Computed values

Calculations on the reaction Mo(C2H5)F4* + H* → MoF4* + C2H6* on Mo(110) with harmonic transition-state theory on r2SCAN+rVV10//rev-vdW-DF2 (remark: the same calculation in rev-vdW-DF2 missed its lab check on barriers) yield a log10 of the forward rate constant in s⁻¹ (200 °C, per site at unit coverages) of 0.2, a log10 of the forward rate constant in s⁻¹ (300 °C, per site at unit coverages) of 2.4, a log10 of the forward rate constant in s⁻¹ (400 °C, per site at unit coverages) of 4.0 and a log10 of the backward rate constant in s⁻¹ (300 °C, per site at unit coverages) of 1.9. With ωB97M-V/SMD//B3LYP-D4 with no outer waters, we obtain for aqueous [Ru(NH3)4(OH)(H2O)]²⁺ (octahedral, doublet) an intrinsic atomic orbital charge on Ru of 1.23 e, a mean intrinsic atomic orbital charge per ammonia ligand of 0.28 e, an intrinsic atomic orbital charge on the water ligand of 0.17 e, an intrinsic atomic orbital charge on the hydroxide ligand of -0.51 e, an intrinsic atomic orbital charge on the most positive H of 0.438 e and a spin population on Ru of 0.90. With r2SCAN+rVV10//rev-vdW-DF2, we obtain for NbO2 (space group I41/a) (remark: not checked against measurements) a harmonic enthalpy of formation at 298 K (from solid Nb and O2 gas at 1 bar) of -2.831 eV/atom. With hybrid DFT (HSE06), we obtain for a missing N atom near the SiO2-on-Si3N4 interface (distance to interface 2 = 3.6 Å, in a-Si3N4, Si coordination number 3) (remark: one site in one model) a net spin moment (charge state -1) of 0.00 μB and a shortest distance across the vacancy, Si-Si (charge state -1) of 3.03 Å. With r2SCAN+rVV10, we obtain for pseudomorphic Au on Pd(110) (remark: this method missed its lab check on wetting; the program warned about an electronic state; the slab's magnetism may be an artefact) an energy per atom to add monolayer 1 from the unstrained bulk metal (negative if it wets) of -0.48 eV, an energy per atom to add monolayer 2 from the unstrained bulk metal of -0.06 eV, an energy per atom to add monolayer 3 from the unstrained bulk metal of -0.03 eV, a change in surface energy from the first monolayer, against the bulk metal of -0.72 J/m², a binding energy per atom of the first monolayer against free atoms (positive if bound) of 4.30 eV and an energy per atom to bury the first monolayer under the substrate's top layer of 0.25 eV. Calculations on a C atom (in a molecule with no bond to the surface; bonded to 3 H and Si; one of 3 alike) of intact adsorbed SiMe3(NMe2) on Si(100)-(2×1), with one OH and one H on each dimer, and every OH on the same side of the row (coverage 0.85 per nm²) with r2SCAN ΔSCF on r2SCAN+rVV10 geometries (remark: not checked against measurements) yield a core-level C 1s binding-energy shift (relative to C bonded to 3 H and Si in gaseous SiMe3(NMe2)) of -0.55 eV, an initial-state part of the C 1s shift (relative to C bonded to 3 H and Si in gaseous SiMe3(NMe2)) of 0.47 eV and a final-state (screening) part of the C 1s shift (relative to C bonded to 3 H and Si in gaseous SiMe3(NMe2)) of -1.02 eV. Calculations on the reaction PH3(g) + H* → PH2* + H2(g) (exchange with a surface group; the two bonds swap partners) at a surface Si atom on H-passivated Si0.5Ge0.5(001)-(2×1) strained to the Si lattice constant (−2.0%) (2.36 nm² simulation cell) with ωB97M-V//r2SCAN+rVV10 (remark: not checked against measurements; one random arrangement of the alloy) yield an adsorption energy before reaction (negative if bound) of -0.29 eV, a reaction energy (from the separated reactants to the separated products) of -0.21 eV, a reaction energy (from the separated reactants to the adsorbed products, before desorption) of -0.26 eV and a desorption energy of the gaseous product of 0.05 eV. Calculations on the gas-phase reaction SiF3(NMe2) → SiF2(NMe2) + F with PBE0-D3(BJ) yield a bond dissociation enthalpy at 298 K of 650.2 kJ/mol and a reaction entropy at 298 K and 1 bar of 145 J/(mol K). With binary-encounter-Bethe (BEB) theory on Hartree-Fock orbitals with an ωB97M-V threshold, we obtain for gaseous SbEt (name: ethylantimony) (remark: not checked against measurements) an electron-impact ionization rate coefficient (Maxwellian electrons, kT = 2 eV) of 1e-15 m³/s, an electron-impact ionization rate coefficient (Maxwellian electrons, kT = 3 eV) of 5.5e-15 m³/s, an electron-impact ionization rate coefficient (Maxwellian electrons, kT = 5 eV) of 2.5e-14 m³/s and an electron-impact ionization rate coefficient (Maxwellian electrons, kT = 10 eV) of 9.9e-14 m³/s. Calculations on the reaction Ru(Me-amd)(CO)* → Ru(CO)* + Me-amd* on Ru(0001) (Me-amd: N,N'-dimethylacetamidinate) with RPBE//rev-vdW-DF2 yield an activation barrier from the adsorbed reactant of 0.44 eV. Calculations on gaseous Sc(SH)2⁻ (anion of: bis(sulfanyl)scandium) with ωB97M-V//ωB97X-D3(BJ) yield a ground-state spin multiplicity of 1. Calculations on the (111) facet of RuSi (space group Pm-3m) (outer planes as cut: Ru/Si/Ru/Si at depths of 0.0/0.8/1.7/2.5 Å) with optB88-vdW//rev-vdW-DF2 (remark: not checked against measurements) yield a surface energy (at mid-range chemical potentials) of 2.12 J/m². Calculations on the Al–Si pair (neutral atoms, isolated) (most stable electronic state found, E = 0 for the dissociated atoms) with scalar-relativistic MP2 (remark: not checked against measurements) yield an interaction energy (0.4 Å apart) of 883.8 eV, an interaction energy (0.45 Å apart) of 683.1 eV, an interaction energy (0.5 Å apart) of 529.9 eV, an interaction energy (0.6 Å apart) of 298.9 eV, an interaction energy (0.7 Å apart) of 176.2 eV and an interaction energy (0.8 Å apart) of 109.8 eV. With DFT (r2SCAN), we obtain for PtSi(100)-Si (MnP prototype), flat clean surface ((Pt) subsurface layer 0.96 Å below the top layer as cut, p(1×1) cell) a relaxation of the top interlayer spacing (negative if it contracts) of -7.7 %. With r2SCAN+rVV10, we obtain for the reaction MoCl5 → MoCl4* + Cl* at a full inhibitor layer of aniline (bound by aniline → C6H6N* + H*; 1.7 per nm²), less one molecule per cell, on bare a-HfO2 (1.19 nm² periodic slab model) (remark: one patch of a glass that a learned potential made; the reference layer relaxed to a lower form) a Bader charge of the reacting O atom at the transition state of -1.33 e, a Bader charge of the reacting Hf atom at the transition state of 2.68 e, a Bader charge of the reacting Mo atom at the transition state of 1.98 e and a Bader charge of the reacting Cl atom at the transition state of -0.61 e. Calculations on the gas-phase reaction TiCl4 + cyclo[CH2SiH2CH2SiH2] → Ti(CH2SiH2CH2SiH2Cl)Cl3 (second reactant: a molecular model of a carbosilane ring of two Si; surface modeled: a low-k organosilicate) with ωB97X-D3(BJ) yield a Ti-Cl distance (broken bond, in the product) of 4.46 Å, a Ti-Cl Mayer bond order (broken bond, in the product) of 0.00, a Ti-C distance (new bond in the product) of 1.99 Å, a Ti-C Mayer bond order (new bond in the product) of 1.16, a Si-Cl distance (new bond in the product) of 2.07 Å and a Si-Cl Mayer bond order (new bond in the product) of 1.08.